Calculated properties

| Crystal | Space group | Case | Theory | Remark | Calculated energy band gap [eV] | measured |
|---|---|---|---|---|---|---|
| ordered Cs0.5Rb0.5Na2CuS2 | Cmmm | - | HSE06 | - | 3.15 | - |
| cubic BaNbO3 | - | - | PBEsol | - | 0.00 | - |
| CuO | F-43m | under uniaxial strain of +1.2% in the [110] direction | HSE06 | - | 0.00 | - |
| In2Ge2S7 | C2/m | - | HSE06 | doubtful: it relaxed to a cell whose proportions differ from the given one's by over 8% | 1.13 | - |
| Sr2FeO3 | Immm | - | HISS | doubtful | 2.32 | - |
| NaAlP2S6 | C2 | - | HSE06+D3 | - | 3.80 | - |
| TaIr | Cmmm | - | optB86b-vdW | - | 0.00 | - |
| Rb2YScS4 | P-3m1 | - | evGW@r2SCAN | - | 4.44 | - |
| Ba3Ca2As4 | C2/m | - | r2SCAN | doubtful: the gap is so narrow that the bands may be crossed or inverted | 0.04 | - |
| Zr2AgAl | P4/mmm | under uniaxial strain of +1.5% in the [110] direction | r2SCAN | - | 0.00 | - |
| β-Mg2Si | - | - | HSE06 | - | 0.56 | band gap 0.77 eV (antifluorite, 0 K, indirect) |
| Zr3S2Se4 | P3m1 | - | HSE06+D3(BJ) | - | 1.02 | - |
| Sr2NiCuAs2 | P-6m2 | same cell size and shape as Sr2NiCuP2 | PBEsol | - | 0.00 | - |
| ordered PbSnS1.5Se0.5 | R-3m | - | TPSSh | - | 0.18 | - |
| ordered In0.5Ga0.5S | Pmn2_1 | - | r2SCAN0 | - | 3.61 | - |
| hexagonal HgO | - | - | HSE06+D3(BJ) | - | 2.69 | HgO (Pnma): band gap 2.2 eV |